Relaxed structures from a DFT study of Ge on Si's site at the Si core of the basal 30° Shockley partial in SiC (P63mc)

They can include metastable forms and reference structures, such as a clean host or a free molecule. Learned potentials proposed many of the starting structures, and made any amorphous part.

The defect in the dipole's cell (C448GeSi447, charge -2), relaxed in r2SCAN:
896
Lattice="19.1785 -20.1684 -0.681 18.2296 20.1684 0.7312 0 0 12.3107" pbc="T T T"
Si 11.867 0.265 0.044
Si 20.815 -2.2 0.135
C 15.395 -0.331 0.086
C 17.27 -17.957 0.191
Si 20.835 -17.333 0.193
C 20.896 -5.354 0.243
Si 19.105 -4.73 0.23
C 19.051 -2.835 0.16
C 24.419 -2.801 0.189
Si 15.491 -2.22 0.194
Si 26.192 -2.139 0.198
C 15.555 -15.434 0.29
C 20.89 -15.442 0.251
Si 19.117 -14.813 0.264
C 19.147 -12.914 0.3
C 24.506 -12.927 0.321
Si 15.591 -12.291 0.333
Si 20.93 -12.293 0.299
C 15.595 -10.404 0.329
C 20.934 -10.398 0.306
Si 17.371 -9.774 0.306
Si 22.715 -9.765 0.325
C 17.362 -7.88 0.286
C 22.706 -7.862 0.317
Si 15.583 -7.262 0.3
Si 20.918 -7.246 0.284
C 15.562 -5.376 0.273
Si 13.782 -4.757 0.312
Si 24.47 -4.698 0.279
C 13.742 -2.864 0.276
Si 10.249 -2.317 0.335
C 13.81 -12.903 0.372
C 10.259 -10.391 0.43
C 26.289 -10.403 0.385
Si 12.039 -9.776 0.379
Si 28.071 -9.769 0.45
C 12.033 -7.893 0.357
Si 10.253 -7.286 0.418
Si 26.283 -7.215 0.392
C 10.249 -5.415 0.421
C 26.276 -5.305 0.359
C 28.066 -7.856 0.475
Si 8.479 -4.785 0.494
C 8.486 -2.907 0.532
C 31.677 -5.357 0.596
Si 29.901 -4.706 0.551
Si 4.997 -2.22 0.646
Si 8.663 0.25 0.588
C 3.22 -2.847 0.661
C 29.972 -2.82 0.656
Si 31.767 -2.19 0.698
C 5.074 -0.329 0.742
C 31.882 -0.297 0.84
Si 3.324 0.315 0.771
Si 35.422 0.325 0.835
Si 30.151 0.36 0.92
C 3.426 2.202 0.869
Si 7.049 2.787 0.932
C 8.848 2.115 0.984
C 30.204 2.252 1.032
Si 33.742 2.846 0.963
C 7.092 4.685 0.996
Si 5.304 5.335 0.966
Si 7.114 7.858 1.045
Si 28.483 2.977 1.149
Si 10.697 5.295 1.122
Si 32.023 5.373 1.075
C 10.692 7.211 1.127
C 28.491 4.831 1.168
Si 26.712 5.42 1.245
C 26.71 7.298 1.236
Si 12.473 7.851 1.207
Si 28.492 7.903 1.177
C 12.466 9.752 1.215
Si 24.928 10.398 1.229
C 24.929 12.279 1.222
Si 12.474 12.92 1.246
C 24.996 2.253 1.318
Si 12.521 2.785 1.349
C 12.498 4.683 1.257
C 23.181 4.753 1.324
Si 16.077 5.348 1.327
Si 21.405 5.371 1.344
C 16.054 7.244 1.284
C 21.385 7.263 1.311
Si 17.829 7.874 1.305
Si 23.155 7.896 1.287
C 17.819 9.763 1.291
C 23.15 9.775 1.267
Si 14.25 10.388 1.26
Si 19.597 10.398 1.292
C 14.255 12.287 1.279
C 19.604 12.29 1.297
Si 17.828 12.915 1.306
Si 23.158 12.908 1.268
C 17.853 14.802 1.337
C 23.174 14.79 1.298
Si 16.082 15.438 1.336
Si 21.41 15.431 1.334
Si 25.074 0.353 1.439
C 14.34 2.189 1.418
C 19.704 2.215 1.427
Si 17.916 2.836 1.425
Si 23.223 2.865 1.373
C 17.865 4.725 1.358
C 16.133 17.332 1.397
Si 17.923 17.966 1.413
C 23.341 -0.297 1.528
Si 19.806 0.32 1.535
C 18.002 19.858 1.491
C 18.058 -0.323 1.575
Si 14.451 0.298 1.599
C 19.932 -17.96 1.717
Si 18.167 -17.329 1.738
C 16.393 -2.847 1.733
C 21.725 -2.823 1.698
Si 18.149 -2.211 1.687
Si 23.495 -2.182 1.692
C 12.663 -0.353 1.692
C 18.218 -15.439 1.796
Si 16.451 -14.809 1.829
Si 21.794 -14.819 1.8
C 21.824 -12.917 1.836
Si 18.257 -12.293 1.843
C 18.262 -10.402 1.844
Si 20.041 -9.77 1.841
C 14.695 -7.881 1.848
C 20.031 -7.872 1.825
Si 18.248 -7.255 1.818
C 18.225 -5.365 1.781
C 23.58 -5.336 1.82
Si 16.441 -4.74 1.794
Si 21.78 -4.719 1.776
C 27.207 -2.723 1.811
Si 12.828 -2.234 1.807
C 16.477 -12.913 1.864
Si 12.93 -12.277 1.921
Si 23.61 -12.297 1.857
C 12.929 -10.398 1.91
C 23.611 -10.397 1.871
Si 14.705 -9.773 1.871
Si 25.394 -9.763 1.915
C 25.387 -7.85 1.919
Si 12.914 -7.267 1.884
Si 23.597 -7.232 1.861
C 12.894 -5.38 1.867
Si 11.113 -4.758 1.943
Si 27.191 -4.657 1.901
C 11.068 -2.833 1.949
Si 9.366 -9.776 1.977
C 9.362 -7.9 1.962
Si 7.589 -7.277 2.022
Si 28.965 -7.227 2.033
C 7.598 -5.402 2.044
C 28.974 -5.324 2.052
Si 5.838 -4.75 2.103
Si 7.664 -2.257 2.114
Si 32.584 -4.724 2.159
C 5.876 -2.858 2.159
C 32.642 -2.828 2.232
Si 2.348 -2.206 2.211
Si 29.057 -2.158 2.157
C 7.825 -0.368 2.191
Si 34.437 -2.199 2.267
C 2.42 -0.315 2.288
Si 0.667 0.322 2.312
Si 6.023 0.29 2.271
C 34.522 -0.307 2.364
Si 32.765 0.333 2.404
Si 27.634 0.554 2.352
C 6.126 2.175 2.439
Si 4.343 2.819 2.425
C 29.273 -0.29 2.457
C 32.846 2.22 2.498
C 4.397 4.713 2.488
Si 9.779 2.727 2.613
Si 31.097 2.865 2.572
C 9.793 4.646 2.625
C 31.128 4.754 2.621
Si 8 5.308 2.56
C 8.011 7.222 2.589
C 27.618 2.372 2.711
Si 29.375 5.417 2.7
C 29.38 7.296 2.709
Si 9.794 7.848 2.655
C 9.788 9.755 2.679
Si 11.57 10.391 2.745
Si 25.852 2.919 2.828
C 25.827 4.792 2.801
Si 13.394 5.327 2.798
Si 24.055 5.396 2.847
C 13.377 7.229 2.761
C 24.044 7.281 2.823
Si 15.155 7.864 2.811
Si 20.495 7.883 2.847
Si 25.82 7.902 2.781
C 15.145 9.757 2.806
C 20.487 9.769 2.829
C 25.816 9.776 2.761
Si 16.926 10.393 2.828
Si 22.263 10.402 2.81
C 11.569 12.298 2.77
C 16.932 12.288 2.84
C 22.268 12.289 2.81
Si 15.153 12.914 2.828
Si 20.495 12.915 2.837
C 11.607 2.135 2.89
C 22.354 2.23 2.931
Si 15.237 2.823 2.947
C 15.191 4.712 2.866
C 20.527 4.735 2.894
Si 18.745 5.359 2.89
C 18.722 7.253 2.851
C 15.18 14.804 2.86
C 20.517 14.799 2.867
Si 18.749 15.436 2.885
C 18.795 17.328 2.942
C 26.052 -0.248 2.992
Si 22.445 0.335 3.047
C 17.036 2.205 2.973
Si 20.575 2.847 2.952
C 15.403 -0.335 3.131
C 20.698 -0.312 3.094
Si 17.148 0.31 3.088
C 19.048 -2.835 3.241
Si 20.812 -2.2 3.215
C 17.271 -17.957 3.268
Si 20.837 -17.334 3.268
C 20.891 -15.442 3.328
Si 19.117 -14.813 3.341
C 15.563 -5.377 3.347
C 20.895 -5.355 3.322
Si 19.104 -4.73 3.309
C 13.743 -2.868 3.333
C 24.447 -2.788 3.262
Si 15.491 -2.223 3.259
Si 26.237 -2.119 3.278
Si 11.79 0.255 3.292
C 15.556 -15.433 3.367
C 13.812 -12.903 3.45
C 19.147 -12.914 3.377
C 24.504 -12.924 3.398
Si 15.591 -12.291 3.409
Si 20.93 -12.293 3.376
C 15.595 -10.404 3.404
C 20.934 -10.399 3.383
Si 17.372 -9.774 3.383
Si 22.715 -9.766 3.403
C 12.033 -7.893 3.434
C 17.362 -7.88 3.362
C 22.705 -7.863 3.395
Si 15.583 -7.263 3.377
Si 20.918 -7.246 3.363
C 26.282 -5.301 3.433
Si 13.783 -4.759 3.385
Si 24.479 -4.691 3.355
C 10.258 -10.39 3.508
C 26.289 -10.404 3.463
Si 12.039 -9.776 3.455
Si 28.071 -9.771 3.528
Si 10.253 -7.287 3.486
Si 26.285 -7.213 3.467
C 10.248 -5.417 3.491
C 28.066 -7.858 3.552
Si 8.476 -4.791 3.583
Si 29.894 -4.701 3.625
C 8.474 -2.918 3.643
Si 10.228 -2.316 3.596
C 31.673 -5.353 3.673
C 3.22 -2.846 3.733
C 29.937 -2.805 3.7
Si 4.999 -2.219 3.715
Si 31.752 -2.186 3.775
C 5.082 -0.328 3.786
Si 3.328 0.315 3.829
Si 8.592 0.264 3.835
C 31.86 -0.294 3.934
Si 35.425 0.325 3.914
C 3.429 2.202 3.943
Si 30.104 0.356 4.009
Si 7.034 2.803 4.018
Si 33.743 2.846 4.04
Si 5.3 5.34 4.044
C 8.813 2.139 4.08
C 30.205 2.242 4.113
C 7.084 4.696 4.075
Si 7.113 7.858 4.122
C 10.218 -0.507 4.155
Si 28.477 2.929 4.234
C 28.487 4.804 4.249
Si 10.698 5.295 4.196
Si 32.024 5.373 4.153
C 10.693 7.211 4.203
C 12.504 4.688 4.328
Si 26.715 5.413 4.323
C 26.712 7.294 4.313
Si 12.473 7.851 4.284
Si 28.491 7.904 4.256
C 12.466 9.752 4.293
C 23.151 9.775 4.344
Si 14.249 10.389 4.338
Si 24.928 10.399 4.306
C 24.929 12.28 4.299
Si 12.472 12.922 4.323
Si 23.159 12.909 4.344
C 24.996 2.261 4.392
Si 12.535 2.795 4.42
Si 23.224 2.866 4.448
C 17.864 4.724 4.436
C 23.181 4.753 4.401
Si 16.075 5.346 4.405
Si 21.405 5.372 4.421
C 16.053 7.243 4.362
C 21.385 7.264 4.388
Si 17.828 7.874 4.382
Si 23.156 7.895 4.364
C 17.819 9.763 4.369
Si 19.597 10.398 4.369
C 14.253 12.289 4.357
C 19.604 12.29 4.375
Si 17.828 12.914 4.384
C 17.854 14.802 4.415
C 23.174 14.79 4.371
Si 16.083 15.438 4.414
Si 21.41 15.431 4.409
Si 25.112 0.369 4.499
C 14.356 2.19 4.49
C 19.702 2.215 4.506
Si 17.914 2.834 4.504
C 16.137 17.331 4.476
Si 17.925 17.966 4.492
C 23.361 -0.289 4.588
Si 19.796 0.319 4.614
C 18.004 19.858 4.571
C 12.847 -0.369 4.749
C 18.04 -0.321 4.655
Si 14.536 0.297 4.661
C 19.935 -17.96 4.794
Si 18.169 -17.33 4.816
C 16.382 -2.844 4.812
C 21.733 -2.821 4.771
Si 18.142 -2.21 4.766
Si 23.505 -2.175 4.762
C 18.219 -15.439 4.874
Si 16.451 -14.809 4.907
Si 21.791 -14.815 4.878
C 16.476 -12.912 4.941
C 21.823 -12.914 4.914
Si 18.257 -12.293 4.92
Si 23.609 -12.297 4.935
C 18.261 -10.402 4.921
C 23.612 -10.397 4.949
Si 14.71 -9.779 4.948
Si 20.04 -9.771 4.919
C 14.706 -7.894 4.926
C 20.029 -7.873 4.903
Si 18.246 -7.255 4.895
Si 23.597 -7.232 4.936
C 12.928 -5.42 4.945
C 18.221 -5.365 4.859
C 23.582 -5.336 4.893
Si 16.436 -4.739 4.872
Si 21.783 -4.718 4.852
C 27.197 -2.733 4.895
Si 12.873 -2.261 4.881
Si 12.93 -12.276 4.997
C 12.93 -10.396 4.988
Si 25.394 -9.762 4.992
C 9.365 -7.892 5.041
C 25.388 -7.849 4.996
Si 12.931 -7.287 4.962
Si 11.154 -4.838 5.017
Si 27.188 -4.659 4.98
C 11.167 -3.009 5.019
Si 9.367 -9.772 5.055
Si 7.588 -7.278 5.101
Si 28.964 -7.228 5.109
C 7.59 -5.406 5.124
C 28.972 -5.325 5.127
Si 5.828 -4.756 5.181
Si 32.584 -4.724 5.235
C 5.843 -2.871 5.239
Si 7.601 -2.25 5.196
Si 29.024 -2.147 5.222
C 32.64 -2.83 5.302
Si 2.355 -2.207 5.289
Si 34.437 -2.199 5.341
C 7.614 -0.359 5.29
C 2.438 -0.315 5.364
C 34.528 -0.307 5.438
Si 0.675 0.321 5.389
Si 5.927 0.305 5.362
C 29.16 -0.263 5.519
Si 32.775 0.334 5.471
C 6.102 2.188 5.519
Si 4.332 2.83 5.505
C 32.849 2.22 5.575
Si 31.099 2.864 5.644
C 4.391 4.721 5.566
Si 8.002 5.308 5.636
Si 9.797 2.741 5.681
C 9.798 4.653 5.702
C 31.129 4.753 5.696
C 8.012 7.221 5.667
Si 9.794 7.846 5.733
C 27.589 2.372 5.783
Si 29.376 5.418 5.768
C 13.376 7.227 5.84
C 29.381 7.296 5.783
C 9.789 9.753 5.757
C 25.817 9.778 5.838
Si 11.57 10.391 5.822
C 11.569 12.298 5.847
C 10.243 -0.516 5.897
C 11.638 2.153 5.949
Si 25.837 2.928 5.903
C 15.19 4.711 5.947
C 25.821 4.797 5.881
Si 13.392 5.324 5.879
Si 24.052 5.399 5.925
C 18.723 7.253 5.928
C 24.044 7.283 5.901
Si 15.154 7.863 5.889
Si 20.495 7.883 5.925
Si 25.821 7.902 5.857
C 15.145 9.756 5.883
C 20.487 9.769 5.907
Si 16.926 10.393 5.905
Si 22.264 10.402 5.887
C 16.932 12.288 5.917
C 22.269 12.29 5.887
Si 15.153 12.914 5.906
Si 20.496 12.915 5.914
C 15.18 14.804 5.937
C 20.519 14.8 5.945
C 25.946 -0.287 6.047
C 22.358 2.229 6.008
Si 15.234 2.822 6.027
Si 20.577 2.846 6.029
C 20.528 4.735 5.971
Si 18.746 5.359 5.967
Si 18.751 15.436 5.962
C 18.8 17.329 6.02
Si 22.456 0.335 6.114
Si 27.589 0.553 6.146
C 17.034 2.205 6.055
C 15.395 -0.331 6.242
C 20.706 -0.312 6.166
Si 11.867 0.265 6.199
Si 17.144 0.311 6.186
C 17.271 -17.957 6.346
Si 20.835 -17.333 6.348
C 19.05 -2.835 6.315
C 24.43 -2.802 6.34
Si 15.491 -2.22 6.349
Si 20.815 -2.2 6.289
Si 26.207 -2.139 6.35
C 15.555 -15.434 6.445
C 20.89 -15.442 6.406
Si 19.117 -14.813 6.419
C 17.362 -7.88 6.441
Si 20.918 -7.246 6.439
C 15.562 -5.376 6.428
C 20.896 -5.354 6.398
Si 19.104 -4.73 6.385
Si 24.472 -4.698 6.433
C 13.742 -2.864 6.431
C 13.811 -12.903 6.527
C 19.147 -12.914 6.455
C 24.506 -12.927 6.476
Si 15.591 -12.291 6.488
Si 20.93 -12.293 6.454
C 15.595 -10.404 6.484
C 20.934 -10.398 6.461
C 26.289 -10.405 6.54
Si 12.039 -9.776 6.534
Si 17.371 -9.774 6.461
Si 22.715 -9.765 6.481
C 12.033 -7.893 6.513
C 22.705 -7.862 6.472
Si 15.583 -7.262 6.455
Si 26.284 -7.214 6.545
C 26.279 -5.302 6.511
Si 13.782 -4.757 6.468
Si 10.249 -2.317 6.49
C 10.258 -10.392 6.585
Si 28.071 -9.771 6.605
C 28.065 -7.859 6.629
Si 10.253 -7.286 6.573
C 10.249 -5.415 6.576
Si 8.479 -4.785 6.649
C 31.674 -5.353 6.75
Si 29.895 -4.701 6.695
C 8.486 -2.907 6.688
C 29.94 -2.804 6.75
Si 8.663 0.25 6.743
C 3.22 -2.847 6.817
Si 4.997 -2.22 6.802
Si 31.757 -2.191 6.843
C 5.074 -0.329 6.898
Si 3.324 0.315 6.926
C 31.88 -0.299 6.993
Si 35.422 0.325 6.99
C 3.426 2.202 7.024
Si 30.144 0.347 7.069
C 8.848 2.115 7.139
Si 7.049 2.786 7.087
Si 33.743 2.846 7.118
Si 5.304 5.335 7.121
C 30.202 2.243 7.184
C 7.092 4.685 7.151
Si 32.023 5.373 7.229
Si 7.114 7.858 7.2
Si 28.482 2.971 7.302
C 28.491 4.827 7.323
Si 10.697 5.295 7.277
C 10.692 7.211 7.282
Si 28.492 7.902 7.333
C 12.498 4.683 7.412
Si 26.713 5.418 7.4
C 16.054 7.244 7.439
C 26.711 7.296 7.391
Si 12.473 7.851 7.362
Si 23.156 7.895 7.442
C 12.466 9.752 7.37
C 17.819 9.763 7.447
C 23.15 9.775 7.422
Si 14.249 10.388 7.415
Si 19.597 10.398 7.447
Si 24.928 10.398 7.384
C 14.253 12.288 7.434
C 24.929 12.279 7.378
Si 12.473 12.922 7.401
Si 23.159 12.908 7.424
C 24.996 2.251 7.473
Si 12.521 2.785 7.505
Si 23.223 2.864 7.528
C 17.865 4.725 7.513
C 23.182 4.752 7.479
Si 16.077 5.348 7.482
Si 21.405 5.371 7.499
C 21.385 7.263 7.466
Si 17.829 7.874 7.46
C 19.604 12.29 7.452
Si 17.828 12.915 7.461
C 17.854 14.802 7.492
C 23.174 14.79 7.454
Si 16.083 15.438 7.491
Si 21.41 15.431 7.489
Si 25.073 0.352 7.593
C 14.34 2.189 7.574
C 19.704 2.215 7.582
Si 17.916 2.836 7.58
C 16.136 17.331 7.551
Si 17.925 17.966 7.568
C 18.003 19.858 7.646
C 18.058 -0.323 7.73
C 23.34 -0.298 7.682
Si 19.805 0.32 7.69
C 21.725 -2.824 7.85
Si 18.149 -2.211 7.842
Si 23.495 -2.183 7.842
C 12.663 -0.353 7.847
Si 14.451 0.298 7.754
C 19.932 -17.96 7.872
Si 18.168 -17.329 7.893
C 18.225 -5.366 7.936
Si 16.441 -4.74 7.949
Si 21.78 -4.72 7.93
C 16.393 -2.847 7.889
C 18.218 -15.439 7.952
Si 16.451 -14.809 7.984
Si 21.794 -14.819 7.955
C 16.477 -12.913 8.019
C 21.824 -12.917 7.992
Si 18.257 -12.293 7.998
Si 23.61 -12.297 8.012
C 18.262 -10.402 7.999
C 23.611 -10.397 8.026
Si 14.705 -9.773 8.026
Si 20.041 -9.77 7.997
C 14.695 -7.881 8.003
C 20.031 -7.872 7.98
Si 12.914 -7.267 8.04
Si 18.248 -7.255 7.973
Si 23.596 -7.233 8.015
C 12.894 -5.38 8.023
C 23.579 -5.337 7.973
C 27.204 -2.724 7.968
Si 12.828 -2.234 7.962
Si 12.93 -12.277 8.076
C 12.929 -10.398 8.065
Si 9.366 -9.776 8.132
Si 25.394 -9.763 8.069
C 9.362 -7.9 8.117
C 25.386 -7.852 8.072
Si 11.113 -4.758 8.098
Si 27.19 -4.659 8.056
C 11.068 -2.833 8.105
Si 7.589 -7.277 8.177
Si 28.964 -7.229 8.185
C 7.598 -5.402 8.199
C 28.974 -5.326 8.2
Si 5.838 -4.75 8.258
Si 32.584 -4.725 8.312
C 5.876 -2.858 8.315
Si 7.664 -2.257 8.269
Si 29.055 -2.16 8.285
C 7.825 -0.368 8.346
C 32.641 -2.828 8.377
Si 2.348 -2.206 8.367
Si 34.437 -2.199 8.417
C 2.42 -0.315 8.443
Si 6.023 0.29 8.426
C 34.521 -0.307 8.518
Si 0.667 0.322 8.467
Si 27.634 0.548 8.506
C 29.272 -0.294 8.616
Si 32.764 0.333 8.557
C 6.126 2.175 8.594
Si 4.343 2.819 8.581
C 4.397 4.713 8.643
C 32.846 2.22 8.652
Si 31.097 2.866 8.722
Si 8 5.308 8.715
C 8.011 7.222 8.745
Si 9.779 2.727 8.768
C 9.793 4.646 8.78
C 31.128 4.755 8.773
Si 9.794 7.847 8.811
C 9.788 9.754 8.834
C 27.618 2.367 8.866
Si 29.375 5.417 8.854
C 13.377 7.229 8.917
C 29.38 7.296 8.864
Si 25.82 7.902 8.936
C 25.816 9.776 8.916
Si 11.57 10.39 8.899
C 11.57 12.297 8.925
C 11.607 2.135 9.046
Si 25.852 2.917 8.983
C 15.191 4.712 9.021
C 20.527 4.735 9.05
C 25.827 4.79 8.957
Si 13.394 5.327 8.954
Si 18.745 5.359 9.045
Si 24.056 5.395 9.003
C 18.722 7.253 9.006
C 24.045 7.281 8.979
Si 15.155 7.864 8.966
Si 20.495 7.883 9.002
C 15.145 9.756 8.961
C 20.487 9.769 8.985
Si 16.926 10.393 8.983
Si 22.263 10.402 8.965
C 16.933 12.288 8.995
C 22.268 12.289 8.965
Si 15.154 12.914 8.983
Si 20.495 12.915 8.992
C 15.18 14.804 9.014
C 20.517 14.799 9.023
Si 18.749 15.436 9.04
C 26.049 -0.25 9.146
C 17.037 2.205 9.128
C 22.354 2.229 9.086
Si 15.237 2.823 9.102
Si 20.576 2.847 9.107
C 18.796 17.328 9.097
C 20.698 -0.312 9.248
Si 17.149 0.31 9.243
Si 22.445 0.335 9.202
C 15.403 -0.335 9.286
C 17.27 -17.957 9.423
Si 20.837 -17.334 9.423
C 19.049 -2.835 9.396
C 24.436 -2.791 9.412
Si 15.491 -2.223 9.414
Si 20.812 -2.2 9.369
Si 26.22 -2.123 9.426
Si 11.79 0.255 9.448
C 15.555 -15.433 9.522
C 20.891 -15.442 9.484
Si 19.117 -14.813 9.496
C 19.147 -12.914 9.533
Si 20.93 -12.293 9.531
C 20.934 -10.399 9.538
Si 17.372 -9.774 9.538
C 17.363 -7.88 9.517
Si 15.583 -7.263 9.533
Si 20.918 -7.246 9.518
C 15.563 -5.377 9.502
C 20.895 -5.355 9.477
Si 13.783 -4.759 9.54
Si 19.104 -4.73 9.464
Si 24.476 -4.693 9.508
C 13.743 -2.868 9.488
C 13.811 -12.903 9.605
C 24.504 -12.924 9.554
Si 15.591 -12.291 9.564
C 15.595 -10.404 9.559
C 26.289 -10.404 9.618
Si 12.039 -9.776 9.61
Si 22.715 -9.766 9.558
C 12.034 -7.893 9.59
C 22.705 -7.863 9.55
Si 10.253 -7.287 9.641
Si 26.283 -7.217 9.62
C 10.248 -5.417 9.647
C 26.278 -5.308 9.584
C 10.258 -10.39 9.663
Si 28.071 -9.77 9.683
C 28.067 -7.857 9.707
Si 8.476 -4.791 9.738
C 31.677 -5.359 9.827
Si 29.899 -4.713 9.769
C 8.474 -2.918 9.798
C 29.964 -2.828 9.794
Si 10.228 -2.316 9.751
C 3.22 -2.846 9.888
Si 4.999 -2.219 9.871
Si 31.757 -2.188 9.919
C 5.082 -0.328 9.941
Si 3.328 0.315 9.984
Si 8.592 0.264 9.991
C 31.859 -0.295 10.089
Si 35.424 0.325 10.068
C 3.429 2.202 10.099
Si 30.109 0.371 10.159
C 8.813 2.138 10.236
Si 7.034 2.803 10.174
Si 33.742 2.846 10.195
C 7.084 4.696 10.23
Si 5.301 5.34 10.199
C 10.218 -0.507 10.31
C 30.208 2.253 10.263
Si 32.024 5.373 10.307
Si 7.113 7.858 10.278
Si 28.477 2.931 10.388
C 28.486 4.805 10.403
Si 10.698 5.296 10.351
C 10.693 7.211 10.358
Si 12.473 7.851 10.44
Si 28.491 7.905 10.41
C 12.466 9.752 10.448
C 24.996 2.261 10.548
C 12.504 4.688 10.484
Si 26.714 5.414 10.477
C 16.053 7.243 10.517
C 21.385 7.264 10.543
C 26.711 7.295 10.469
Si 17.828 7.874 10.538
Si 23.155 7.896 10.519
C 17.819 9.763 10.524
C 23.151 9.775 10.499
Si 14.25 10.387 10.493
Si 19.597 10.398 10.525
Si 24.928 10.399 10.461
C 14.255 12.286 10.512
C 19.604 12.29 10.53
C 24.929 12.281 10.454
Si 12.475 12.919 10.478
Si 17.828 12.914 10.539
Si 23.159 12.909 10.499
C 23.174 14.79 10.527
C 14.356 2.19 10.646
Si 12.535 2.795 10.576
Si 23.224 2.865 10.603
C 17.864 4.724 10.592
C 23.181 4.753 10.556
Si 16.075 5.346 10.56
Si 21.405 5.372 10.576
C 17.853 14.802 10.57
Si 16.082 15.437 10.569
Si 21.41 15.431 10.564
C 16.134 17.331 10.629
Si 17.924 17.966 10.647
C 23.361 -0.29 10.743
Si 25.112 0.369 10.654
C 19.702 2.214 10.661
Si 17.914 2.834 10.659
C 18.003 19.857 10.725
C 18.041 -0.321 10.811
Si 14.536 0.297 10.817
Si 19.796 0.319 10.77
C 19.934 -17.961 10.95
C 21.73 -2.821 10.926
Si 18.142 -2.21 10.921
Si 23.501 -2.175 10.917
C 12.847 -0.369 10.904
Si 18.168 -17.331 10.971
C 18.219 -15.44 11.03
Si 21.791 -14.815 11.034
C 18.222 -5.365 11.015
C 23.581 -5.336 11.048
Si 16.436 -4.739 11.027
Si 21.783 -4.718 11.008
C 16.383 -2.844 10.968
C 27.128 -2.757 11.038
Si 12.873 -2.261 11.036
Si 16.45 -14.809 11.062
C 16.476 -12.912 11.097
C 21.823 -12.914 11.07
Si 18.257 -12.293 11.076
Si 23.609 -12.297 11.09
C 12.93 -10.396 11.143
C 18.261 -10.402 11.077
C 23.612 -10.397 11.104
Si 14.71 -9.779 11.103
Si 20.04 -9.77 11.074
Si 25.394 -9.762 11.147
C 14.706 -7.894 11.081
C 20.03 -7.872 11.058
Si 12.931 -7.287 11.117
Si 18.246 -7.254 11.051
Si 23.597 -7.233 11.092
C 12.928 -5.42 11.1
Si 27.175 -4.67 11.132
Si 12.93 -12.276 11.153
Si 9.367 -9.772 11.211
C 9.365 -7.892 11.196
C 25.388 -7.849 11.151
Si 11.154 -4.838 11.173
C 11.168 -3.009 11.174
Si 7.588 -7.278 11.256
Si 28.965 -7.223 11.265
C 7.59 -5.407 11.279
C 28.973 -5.315 11.282
Si 5.828 -4.756 11.336
Si 32.583 -4.726 11.39
C 5.843 -2.871 11.394
Si 2.354 -2.207 11.444
Si 7.601 -2.25 11.351
Ge 29.014 -2.141 11.377
C 7.614 -0.359 11.446
C 32.636 -2.831 11.456
Si 34.435 -2.199 11.495
C 2.438 -0.315 11.52
Si 0.674 0.321 11.544
Si 5.927 0.305 11.518
C 34.527 -0.308 11.593
Si 32.775 0.334 11.627
C 29.168 -0.194 11.681
C 6.102 2.188 11.675
C 32.849 2.221 11.73
Si 4.332 2.831 11.66
C 4.391 4.721 11.722
Si 9.797 2.741 11.837
Si 31.1 2.868 11.799
Si 8.002 5.308 11.792
C 8.012 7.222 11.823
C 27.586 2.385 11.94
C 9.798 4.653 11.857
C 31.129 4.755 11.851
Si 29.376 5.419 11.923
C 29.381 7.297 11.938
Si 9.794 7.847 11.888
C 9.789 9.754 11.912
C 25.819 4.801 12.036
Si 13.392 5.324 12.035
C 13.376 7.227 11.996
Si 15.154 7.863 12.044
Si 25.82 7.903 12.013
C 15.145 9.756 12.039
C 25.817 9.779 11.993
Si 11.569 10.391 11.977
Si 22.264 10.402 12.043
C 11.569 12.299 12.003
C 22.269 12.29 12.042
C 10.243 -0.516 12.053
C 11.638 2.153 12.105
Si 25.835 2.933 12.058
C 15.19 4.711 12.102
C 20.528 4.735 12.127
Si 18.746 5.359 12.122
Si 24.051 5.401 12.08
C 18.723 7.253 12.083
C 24.043 7.285 12.056
Si 20.495 7.883 12.08
C 20.487 9.769 12.062
Si 16.926 10.392 12.061
C 16.932 12.288 12.072
Si 15.154 12.914 12.061
Si 20.496 12.915 12.07
C 15.18 14.804 12.092
C 20.518 14.8 12.1
Si 18.75 15.436 12.118
C 25.948 -0.285 12.202
C 17.034 2.205 12.21
C 22.358 2.229 12.163
Si 15.234 2.822 12.183
Si 20.577 2.846 12.185
C 18.799 17.329 12.175
C 20.706 -0.312 12.322
Si 17.144 0.311 12.341
Si 22.456 0.335 12.27
Si 27.584 0.571 12.308
